Simulation summary

| Formula | Space group | Functional | States at the Fermi level [per eV per atom] |
|---|---|---|---|
| MnY3Te | P21/m | r²SCAN+rVV10 | 0.73 |
| AlGaTi4 | C2/m | r²SCAN | 0.47 |
| TiZr6Hf | Amm2 | r²SCAN | 0.78 |
| CrTi8Ge2 | Immm | r²SCAN | 0.57 |
| SnPt4Ca2Sb3 | P-4m2 | r²SCAN | 0.48 |
| B2 InTe | - | r²SCAN+rVV10 | 0.58 |
| MoFe4Cu | F-43m | r²SCAN | 0.37 |
| AgIr3Y4 | P4/mmm | r²SCAN | 0.50 |